[r²SCAN+SOC] tantalum disilicide in P3212, vanadium replacing silicon, 1 out of 18: ΔE_sub = 1.2 eV